Simulation summary

CCHO adsorbed on the Ir (111) facet
functional: RPBE//rev-vdW-DF2
remark: the same calculation in rev-vdW-DF2 missed its lab check
formation energy relative to CH₄(g), H₂O(g) and H₂(g): 3.33 eV

SiH₃ adsorbed on the Mo (110) facet
functional: r2SCAN+rVV10//rev-vdW-DF2
remark: the same calculation in rev-vdW-DF2 missed its lab check
E_form using SiH₄ gas and H₂ gas as references: -2.36 eV

Ti(N(CH3)2)2 adsorbed on Si-terminated C49-TiSi2(021) (axes a < c < b)
functional: r2SCAN+rVV10//rev-vdW-DF2
remark: the same calculation in rev-vdW-DF2 missed its lab check
formation energy w.r.t. Ti(s) + CH₄(g) + NH₃(g) + H₂(g): 1.13 eV

Ta(NH₃)F₂ on N-terminated ε-TaN(10-11)
functional: RPBE//rev-vdW-DF2
remark: the same calculation in rev-vdW-DF2 missed its lab check
formation energy w.r.t. Ta(s) + HF(g) + NH₃(g) + H₂(g): -3.85 eV

near-interface hydrogen interstitial in SiO₂/Si(001) model 2, 0.1 Å into the Si from interface 2, bonded to 2 Si at charge +1, bonded to 1 Si at charge -1, Fermi level at the VBM of Si, against H2 molecules
functional: HSE
remark: one site in one model; its depth differs with its charge; not checked against measurements
formation energy (q = -1): 1.97 eV

substitutional nitrogen impurity (N_O) in low-density (5.24 g cm⁻³) amorphous InGaZnO₄, O site, originally CN = 3 with r(O–Ga) = 1.81, 1.85 Å and r(O–Zn) = 2.01 Å, EC − EF = 0, w.r.t. ½N₂ and ½O₂
functional: DD-PBE0
remark: a learned potential made the glass; not checked against measurements, and a related check on crystals missed; one site in one model; may include the glass's own relaxation; includes a lasting rearrangement of the glass
defect formation energy, q = -1: 3.54 eV

CH2CHCH2 adsorbed on Co/Si-terminated CoSi(100) precovered with 8.5 SiCl per nm², 1.17 nm² cell
functional: RPBE//rev-vdW-DF2
remark: the same calculation in rev-vdW-DF2 missed its lab check on clean surfaces; the program warned about an electronic state; an adsorbed state may be short-lived; the search may have missed a lower arrangement of the layer
E_form using CH₄ gas and H₂ gas as references: 4.61 eV

cyclo-CCCHCHCHCH adsorption structure on Ru(10-15)
functional: optB88-vdW//rev-vdW-DF2
remark: the same calculation in rev-vdW-DF2 missed its lab check
E_form using CH₄ gas and H₂ gas as references: 5.07 eV

RuO on Ru/Si-terminated RuSi(110) (CsCl prototype)
functional: optB88-vdW//rev-vdW-DF2
remark: the same calculation in rev-vdW-DF2 missed its lab check
formation energy (reference species: Ru(s), H₂O(g), H₂(g)): 1.73 eV

F-doped amorphous In-Zn-O (one F_O, In:Zn = 2:1), in place of an O atom that was bonded to Zn at 2.07 and 2.10 Å and In at 2.17 and 2.32 Å, Fermi level at the bottom of the conduction band, with 1/2 F₂ and 1/2 O₂ as references
functional: HSE06 (relaxed in HSE06)
remark: a learned potential made the glass; not checked against measurements; one site in one model; includes a lasting rearrangement of the glass
defect formation energy, q = -1: 1.22 eV

amorphous indium gallium zinc oxide (In:Ga:Zn = 2:2:1 in atomic ratio) with interstitial fluorine, site where it relaxes to a fluoride ion in the -1 charge state, d(F–Zn) = 2.09 Å, d(F–In) = 2.27, 2.32 Å, EF = EC, μ_F = ½E(F₂)
functional: DD-PBE0
remark: a learned potential made the glass; not checked against measurements; one site in one model
defect formation energy, q = -1: -3.77 eV

CH2NCH2 adsorbed on Al/Co-terminated CoAl(110)
functional: optB88-vdW//rev-vdW-DF2
remark: the same calculation in rev-vdW-DF2 missed its lab check
formation energy relative to CH₄(g), NH₃(g) and H₂(g): 1.79 eV